DFT results

VMo3Te2S6 in Pm, No. 6, ε = +1.6% along [100], all other strain components zero
functional: r2SCAN+D3(BJ)
average nearest-neighbour interatomic distance: 2.440 Å
minimum distance from S to its nearest neighbors: 2.319 Å
distance from sulfur to the furthest atom in its first coordination sphere: 2.589 Å

orthorhombic IrSi, +6.75% [100]/[010] shear strain
functional: GGA-PBE
average nearest-neighbour interatomic distance: 2.397 Å
minimum distance from Ir to its nearest neighbors: 2.397 Å
distance from iridium to the furthest atom in its first coordination sphere: 2.693 Å

ScY2AlO6 in R3, No. 146, lattice fixed to that of ScIn2AlO6
functional: GGA-PBEsol
average nearest-neighbour interatomic distance: 1.973 Å
average nearest-neighbor distance at the 6-coordinate Y site: 2.234 Å

Zr2Al3C4 in P63/mmc, No. 194, ε = +2% along [11-20], all other strain components zero
functional: GGA-PBE
average nearest-neighbour interatomic distance: 2.123 Å
minimum distance from Al to its nearest neighbors: 1.955 Å
distance from aluminum to the furthest atom in its first coordination sphere: 2.081 Å

PtS in P42/mmc, +5.4% shear strain between [110] and [001]
functional: r²SCAN
average nearest-neighbour interatomic distance: 2.317 Å
minimum distance from Pt to its nearest neighbors: 2.317 Å
distance from platinum to the furthest atom in its first coordination sphere: 2.329 Å

Sb6STe8, freestanding sheet, ε_biax = +0.8% in plane
functional: GGA-PBEsol
average nearest-neighbour interatomic distance: 2.980 Å
z_max − z_min of the atomic positions: 7.219 Å
minimum distance from Sb to its nearest neighbors: 2.929 Å
distance from antimony to the furthest atom in its first coordination sphere: 3.124 Å

W3MoGeSi7 in Amm2, +3% biaxial strain in the (010) plane, other dimensions held
functional: r²SCAN
average nearest-neighbour interatomic distance: 2.641 Å
minimum distance from Ge to its nearest neighbors: 2.680 Å
distance from germanium to the furthest atom in its first coordination sphere: 2.737 Å

Mg2SnBr6, freestanding sheet, ε_biax = -0.8% in plane
functional: GGA-PBEsol
average nearest-neighbour interatomic distance: 2.699 Å
z_max − z_min of the atomic positions: 3.325 Å
minimum distance from Sn to its nearest neighbors: 2.946 Å
distance from tin to the furthest atom in its first coordination sphere: 2.951 Å